Simulation summary

At the r2SCAN meta-GGA level, hexagonal TiMoGaC in P-6m2 shows a Ga 4p orbital occupancy per atom of 2.2, a DOS-weighted average of E − EF over occupied Ga 4p states of -3.23 eV, a C 2p orbital occupancy per atom of 3.2 and a DOS-weighted average of E − EF over occupied C 2p states of -4.75 eV.
At the r2SCAN meta-GGA level, cubic Hf3NiAl2C in Fd-3m shows a Hf 5d orbital occupancy per atom of 3.0, a DOS-weighted average of E − EF over occupied Hf 5d states of -2.44 eV, a Ni 3d orbital occupancy per atom of 8.8, a DOS-weighted average of E − EF over occupied Ni 3d states of -2.12 eV, an Al 3p orbital occupancy per atom of 2.5 and a DOS-weighted average of E − EF over occupied Al 3p states of -3.07 eV.
At the r2SCAN meta-GGA level, monoclinic Sr2Ni2Zn in C2/c shows a Ni 3d orbital occupancy per atom of 9.1, a DOS-weighted average of E − EF over occupied Ni 3d states of -1.38 eV, a Zn 3d orbital occupancy per atom of 10 and a DOS-weighted average of E − EF over occupied Zn 3d states of -7.21 eV.
At the r2SCAN meta-GGA level, triclinic Ac2AgIrO8 in P-1 shows an Ag 4d orbital occupancy per atom of 9.1, a DOS-weighted average of E − EF over occupied Ag 4d states of -4.69 eV, an Ac 6d orbital occupancy per atom of 1.0, a DOS-weighted average of E − EF over occupied Ac 6d states of -3.25 eV, an Ac 5f orbital occupancy per atom of 0.4 and a DOS-weighted average of E − EF over occupied Ac 5f states of -2.72 eV.
According to r2SCAN meta-GGA, Sr2NiPd3Sn4 in P-4m2 has a Sn 5p orbital occupancy per atom of 3.0 and a DOS-weighted average of E − EF over occupied Sn 5p states of -2.76 eV.
At the r2SCAN meta-GGA level, Ti6CrGa5 in Immm shows a Ga 4p orbital occupancy per atom of 2.5 and a DOS-weighted average of E − EF over occupied Ga 4p states of -3.15 eV.
According to r²SCAN+rVV10, triclinic C7H6ClNO5 in P-1 has a N 2p orbital occupancy per atom of 1.8, a VBM-referenced center of mass of the occupied N 2p partial DOS of -7.81 eV, a Cl 3p orbital occupancy per atom of 5.0 and a VBM-referenced center of mass of the occupied Cl 3p partial DOS of -2.68 eV.
According to r2SCAN meta-GGA, hexagonal Yb3Si5 in P-62m has an Yb 5d orbital occupancy per atom of 2.1, a DOS-weighted average of E − EF over occupied Yb 5d states of -3.51 eV, an Yb 4f orbital occupancy per atom of 13.7, a DOS-weighted average of E − EF over occupied Yb 4f states of -0.32 eV, a Si 3p orbital occupancy per atom of 2.7 and a DOS-weighted average of E − EF over occupied Si 3p states of -3.17 eV.
At the r2SCAN meta-GGA level, orthorhombic WCrCoIr in Pmmm shows an Ir 5d orbital occupancy per atom of 7.9 and a DOS-weighted average of E − EF over occupied Ir 5d states of -3.73 eV.
According to r2SCAN meta-GGA, tetragonal SrAgAlSn2 in I-4m2 has a Sn 5p orbital occupancy per atom of 3.3 and a DOS-weighted average of E − EF over occupied Sn 5p states of -3.18 eV.
According to r2SCAN meta-GGA, rhombohedral ScNbZn17 in R3m has a Sc 3d orbital occupancy per atom of 2.4, a DOS-weighted average of E − EF over occupied Sc 3d states of -1.72 eV, a Nb 4d orbital occupancy per atom of 5.1, a DOS-weighted average of E − EF over occupied Nb 4d states of -1.93 eV, a Zn 3d orbital occupancy per atom of 10 and a DOS-weighted average of E − EF over occupied Zn 3d states of -8.04 eV.
According to r²SCAN+rVV10, monoclinic RbKHgCl4 in P2_1/m has a Rb 4p orbital occupancy per atom of 6.0, a VBM-referenced center of mass of the occupied Rb 4p partial DOS of -8.82 eV, a K 3p orbital occupancy per atom of 6.0, a VBM-referenced center of mass of the occupied K 3p partial DOS of -11.56 eV, a Hg 5d orbital occupancy per atom of 10 and a VBM-referenced center of mass of the occupied Hg 5d partial DOS of -5.28 eV.